PBE+D3(BJ) predicts that a neutral W vacancy (site 3 of 3) in W3MoSSe7 (space group P3m1) (36-atom cell, from the pure elements) has a formation energy of 5.19 eV.

SevenNet-0 (machine-learned potential) predicts that a neutral Sn-on-Te antisite defect in rocksalt SnTe (32-atom supercell, Te-rich conditions) has a formation energy of 1.49 eV.

rev-vdW-DF2 gives a neutral Se-on-Sb antisite (site 1 of 2) in GeSb2Se4 (space group R3m) (28-atom cell, from the pure elements) a formation energy of 1.34 eV.

rev-vdW-DF2 predicts that a neutral Te-on-Sn antisite defect in SnSb2Te4 (space group R-3m, No. 166) (28-atom cell, μ_i = μ_i(pure element)) has a formation energy of 1.41 eV.

MACE-MPA-0 (machine-learned potential) predicts that a neutral Se vacancy defect in Hg2SSe (space group P3m1, No. 156) (-0.75% biaxial (0001) strain, 36-atom supercell, elemental reference states) has a formation energy of 1.63 eV.

rev-vdW-DF2 gives a neutral Se vacancy defect (site 1 of 3) in TaMoSSe3 (space group P3m1, No. 156) (24-atom cell, μ_i = μ_i(pure element)) (remark: doubtful: it includes the strain energy of another functional's geometry) a formation energy of 3.01 eV.

rSCAN predicts that a neutral Cl vacancy in Na3Cl2Br (space group I4/mmm) (30-atom cell, from the pure elements) (remark: doubtful: it includes the strain energy of another functional's geometry) has a formation energy of 4.94 eV.

MACE-MPA-0 (machine-learned potential) gives a neutral Ti vacancy defect (site 2 of 2) in Ti4MoN5 (space group C2/m, No. 12) (30-atom cell, μ_i = μ_i(pure element)) a formation energy of 3.29 eV.

SevenNet-0 (machine-learned potential) gives a neutral Mg vacancy in MgO (space group Fm-3m) (32-atom cell, O-rich) (remark: doubtful: it includes the strain energy of another functional's geometry) a formation energy of 2.62 eV.

DFT (PBEsol) gives a neutral O vacancy (4-fold site) in monoclinic HfO2 (space group P21/c) (24-atom cell, Hf-rich) (remark: doubtful: it includes the strain energy of another functional's geometry) a formation energy of 1.13 eV.

r2SCAN meta-GGA gives a neutral O vacancy (next to 1 Al) in Al4SnO8 (space group C2/m) (26-atom cell, from the pure elements) (remark: doubtful: it includes the strain energy of another functional's geometry) a formation energy of 5.35 eV.

DFT-LDA predicts that a neutral Zr vacancy defect in ZrTiNO (space group R3m, No. 160) (28-atom cell, μ_i = μ_i(pure element)) (remark: doubtful: it includes the strain energy of another functional's geometry) has a formation energy of 1.69 eV.